Computed values

SCAN+rVV10 gives monoclinic In<sub>2</sub>CdSe<sub>2</sub>Te<sub>2</sub> [C2, monoclinic] a calculated VBM–CBM gap of 1.06 eV. HSE12s+SOC gives rhombohedral Al<sub>4</sub>In<sub>3</sub>P<sub>7</sub> [R3m, rhombohedral] a calculated VBM–CBM gap of 1.92 eV.